r2SCAN+rVV10//rev-vdW-DF2 run on reaction Ir(hfac)(CO)2(g) + 15/4 O2(g) → Ir(s) + 3 CF2O(g) + 4 CO2(g) + 1/2 H2O(g), hfac: hexafluoroacetylacetonate (remark: this method missed its lab check, putting depositions too far uphill) finished: electronic reaction energy = -15.85 eV, reaction free energy with each gas at 1 bar (200 °C) = -17.82 eV, reaction free energy with each gas at 1 bar (300 °C) = -18.23 eV, reaction free energy with each gas at 1 bar (400 °C) = -18.63 eV
PBEsol on HSE06 geometries run on a-Al₂O₃/a-InGaZnO₄ stack, O vacancy with added H (charge +3; 3.4 Å into the amorphous Al2O3 from the interface; nearest its centre are H at 0.0 Å, O at 1.0 Å and O at 1.5 Å) in a stack (remark: atoms' shifts narrowly missed their lab check; one small model of the interface; includes a wider rearrangement of the stack; atoms move off their sites; the passivant doesn't stay bonded at the defect) finished: initial-state Al 2p binding-energy shift caused by the defect (one atom 2.7 Å from the defect's centre, the lower in value of 2 sorts there) = 0.14 eV, initial-state Al 2p binding-energy shift caused by the defect (one atom 2.7 Å from the defect's centre, the higher in value of 2 sorts there) = 0.89 eV, initial-state O 1s binding-energy shift caused by the defect (one atom 2.9 Å from the defect's centre, the lower in value of 2 sorts there) = 0.44 eV, initial-state O 1s binding-energy shift caused by the defect (one atom 2.9 Å from the defect's centre, the higher in value of 2 sorts there) = 1.13 eV, initial-state O 1s binding-energy shift caused by the defect (one atom 3.0 Å from the defect's centre) = 0.71 eV, initial-state O 1s binding-energy shift caused by the defect (one atom 3.1 Å from the defect's centre) = 0.48 eV